Simulation summary

scission of surface-bound Al(CH₃)₂F into surface-bound Al(CH₃)F and CH₃ on Mo(111) | harmonic transition-state theory on optB88-vdW//rev-vdW-DF2 (remark: the same calculation in rev-vdW-DF2 missed its lab check on barriers; the saddle has no imaginary mode on a rigid slab) | log10 of the forward rate constant in s⁻¹ at 200 °C 7.2 | log10 of the forward rate constant in s⁻¹ at 300 °C 8.1 | log10 of the forward rate constant in s⁻¹ at 400 °C 8.7 | log10 of the reverse reaction rate per site in s⁻¹ at unit coverages and 300 °C 9.1 | log10 γ at 300 °C, γ = reaction probability per gas-surface collision 0.0
gas-phase reaction WF5(OiPr) → WF5 + OiPr | CCSD(T)//PBE0-D3(BJ) (remark: not checked against measurements) | bond dissociation enthalpy (BDE) at 298 K 405.3 kJ mol⁻¹
a free-standing (001) film of 7 cation layers cut from brookite (Pbca) TiO2, indexed on a 9.2 × 5.4 × 5.1 Å cell, bare | r²SCAN+rVV10 (remark: not checked against measurements; the k-mesh can miss a band edge) | mean IE of the two faces 7.53 eV | E_ea averaged over the two sides 4.75 eV | theoretical energy gap (counting any surface states) 2.78 eV
HfZrO₄ (Pc, No. 7), Cu_Hf defect, polar orthorhombic phase, Hf and Zr in alternate (001) planes, charge -2, spin 1/2, about C1 symmetry, nucleus: O with 2 Zr at 1.95 to 2.05 Å and 1 Cu at 2.21 Å, 2.21 Å from the atom with the most spin | PBEsol on HSE06 geometries | isotropic hyperfine interaction with the oxygen-17 nucleus 1.80 MHz | ¹⁷O axial hyperfine parameter b with A∥ = a + 2b -0.56 MHz | net spin within the atom's Voronoi cell -0.002 electrons
Si(100)-(2×1), with one H on each dimer atom, reaction Si-H* + Ir(acac)3 → Si-Ir(acac)2* + Hacac (ligand exchange on a hydrogen-ended surface), 1.18 nm² cell | HSE06-D3(BJ)//r²SCAN+rVV10 (remark: not checked against measurements; crowded by its periodic images) | activation energy with respect to the adsorbed reactant 1.92 eV | ΔE‡_rev (adsorbed products) 1.53 eV | overall activation energy, largest rise from any state to a later one, with desorption included 1.92 eV
monoclinic (P21/c) HfO2 with Si on 6.25% of the cation sites, clamped to the polar phase's (001) plane at 0% biaxial strain, in its own lowest orientation, one quasi-random Hf30Si2O64 cell | r²SCAN (remark: not checked against measurements) | energy difference from the polar Pca2_1 film, E − E_film(Pca2_1) -36.5 meV per formula unit
clean InN(0001)-2×2 with In adatoms, reaction GaCH3(g) → GaCH3* (adsorption of a growth species), 1.30 nm² cell | rev-vdW-DF2//r²SCAN+rVV10 (remark: not checked against measurements; its electronic state is in doubt) | E_ads (negative for exothermic adsorption) -2.18 eV
adsorbate-free m-ZrO₂(001), etch step *Zr + *OH + HF(g) → *Zr-F + H2O(g) (HF turning OH into H2O; once the site has reacted with 1 HF), 1.07 nm² slab cell | HSE06-D3(BJ)//r²SCAN+rVV10 (remark: not checked against measurements; a barrierless path may exist; a better way to the gas may need less; a lower path may exist; the surface is metastable, as it has a lower form) | overall energy barrier, desorption included (largest energy rise from any state to any later state) 1.72 eV
•Si≡(Ge,O,Si) dangling bond near the interface of the HfO₂/SiO₂/Si₀.₇₅Ge₀.₂₅(001) stack with the Si₀.₇₅Ge₀.₂₅ strained to Si, 0.6 Å into the Si0.75Ge0.25 from interface 1, the upper (001) face of Si0.75Ge0.25 against SiO2, total charge 0, reaction: Si• + H2S → Si-SH + H | HSE06 (remark: one path at one site in one model; the released atom ends up bonded, not free; an end point may not be fully relaxed; the path dips below its end; not checked against measurements) | energy change from the isolated neutral dangling bond and gaseous H₂S to the final state 1.01 eV
clean (110) surface of GaAs, neutral C atom on As's site, in-plane supercell area 1.35 nm² | RPBE//r²SCAN+rVV10 (remark: r2SCAN+rVV10 missed its lab check) | ΔE_seg(L6→L1, the top layer), negative for favourable segregation 0.45 eV | segregation energy from the sixth atomic layer to the second atomic layer, negative if favourable -0.08 eV | E(layer 3) − E(layer 6) 0.15 eV | layer-6-to-layer-4 segregation energy, negative values favour segregation -0.02 eV
Si–N bond rupture upon HF attack on the silicon nitride model compound Si(NH₂)₃-N(SiH₃)₂ in aqueous media, 3 additional explicit H₂O, etchant at 1 mol L⁻¹, associative reaction path | PBE0-D3(BJ)/SMD//B3LYP-D4 (remark: this method missed its lab check) | G(INT3, adduct) − G(separated reactants) at 25 °C -46.1 kJ mol⁻¹ | G(TS4) − G(separated reactants) at 25 °C (TS4 involving 2 H transfers) 18.0 kJ mol⁻¹ | ΔG_IM4 relative to the sum of the isolated reactants (adduct, T = 25 °C) 16.7 kJ mol⁻¹ | ΔG of the product complex vs. separated reactants (25 °C) -72.1 kJ mol⁻¹
bilayer-stepped 4H-SiC(0001̄), otherwise H-saturated, reaction SiCl3CH3(g) → SiCl2CH3* + Cl* (dissociative adsorption; SiCl2CH3 goes to the C atom and Cl to the Si atom) at an atom of a step's edge and a top atom bonded to it (bare Si and bare C), in-plane supercell area 2.62 nm² | ωB97M-V//r²SCAN+rVV10 (remark: not checked against measurements) | adsorption energy of the reactant before it reacts (negative values mean binding) -0.65 eV | energy of reaction, from isolated reactants to product -3.49 eV